Simulation summary

ZrSi3C4 (R3m, #160) / optB88-vdW / calculated band gap: 1.04 eV
MgLa2N2 (Fmmm, #69) / WC / calculated band gap: 0.00 eV